DFT results

When Au2CoMo2Te5 in R-3m, #166 is calculated with r2SCAN+rVV10 (remark: the magnetic order is undecided), the magnetic moment per atom is 0.3 Bohr magnetons per atom. When Ag3Hf in Pmmn, #59 is calculated with DFT-r2SCAN, the magnetic moment per atom is 0.0 Bohr magnetons per atom. When Co3RhSi2 in P2_1/m, #11 is calculated with DFT-r2SCAN, the magnetic moment per atom is 0.5 Bohr magnetons per atom. We ran r2SCAN+rVV10 on ZrWO5 in P-1 and found that its magnetic moment per atom is 0.0 Bohr magnetons per atom.